First-principles data

Crystal	System	Functional	Remark	Result
Mo in place of Co at the interface of CoSi2(001) on Si0.5Ge0.5(001)	0.81×10¹⁴ per cm²	r2SCAN	an idealized interface; this method failed its lab check	change in n-type Schottky barrier height (doped − undoped) -0.04 eV
cubic Ge(110) deposited on tetragonal AlInAs2(100) [zincblende (110)]	-	r2SCAN+rVV10 with HSE06 band edges	not checked against measurements	band offset VBM(Ge) − VBM(AlInAs2) 0.79 eV; band offset CBM(Ge) − CBM(AlInAs2) 0.06 eV
InP/InAs0.8125P0.1875, coherently strained to (001)-oriented InP	-	HSE06+SOC	-	band offset CBM(InAs0.8125P0.1875) − CBM(InP) -0.383 eV; band offset VBM(InP) − VBM(InAs0.8125P0.1875) -0.491 eV; theoretical band gap E_g of InP 1.384 eV; theoretical band gap E_g of InAs0.8125P0.1875 0.511 eV
P-3m1 Sb2Te(0001) on C2/c Bi2Se3O10(110)	-	r2SCAN+rVV10	-	shortest distance across the interface 2.86 Å; interfacial dipole shift -0.42 eV